Simulation summary

Within rev-vdW-DF2, Al(CH3)2 adsorbed on Al-terminated γ-TiAl(110) precovered with 17.5 F per nm² (surface cell area 1.37 nm²) (remark: the surface itself rearranges; the layer has a lower arrangement that the search missed; the search may have missed a lower arrangement of the layer; may include a further rebuilding of the surface) is found to have a length of the Al–C bond in the adsorbed state of 1.94 Å and a length of the C–H bond in the adsorbed state of 1.10 Å.